[PBEsol] nitrogen at the Σ13 (431)[-111] symmetric tilt boundary of body-centered cubic Mo, Γ = 1/1.01 atoms/nm² (remark: only its sign in r2SCAN was checked against measurements): Rice-Wang change in work of separation per solute atom, solute at its most stable site on either fracture surface (negative if embrittling) = -0.77 eV
[r2SCAN] O at the Σ17 (410)[001] symmetric tilt grain boundary in fcc Cu, one solute atom per 0.79 nm² (remark: only its sign was checked against measurements): change in Griffith work of interfacial separation per solute atom (Rice-Wang, negative if embrittling), solute kept at the site where cleavage finds it = -0.91 eV, ΔW_sep per unit area, no solute redistribution after cleavage = -0.18 J m-2
[PBEsol] interstitial O at the NiAl(110)/Ta-terminated WC-type TaN(0001) interface, A = 1.51 nm² per solute, coincidence lattice of 13:20 surface meshes, azimuthal rotation 16.1°, TaN strained by 1.5% and -0.6% (remark: the same calculation in r2SCAN missed its lab check; an idealized interface, with no sites tried inside the TaN; the conductor would break within itself first): solute-induced change in the work of separation per solute atom in the Rice-Wang model, solute on the NiAl side after fracture (negative = embrittling) = -0.03 eV
[PBEsol] interstitial H at the Σ3 (111)[1-10] symmetric tilt grain boundary in CsCl-type NiAl, one solute atom per 0.57 nm² (remark: not checked against measurements): Rice-Wang change in work of separation per solute atom, solute at its most stable site on either fracture surface (negative if embrittling) = -0.48 eV